- Sn2BiSbS5 [Cm]: r2SCAN-L (remark: doubtful: it includes the strain energy of another functional's geometry) ΔH_f -0.37 eV per atom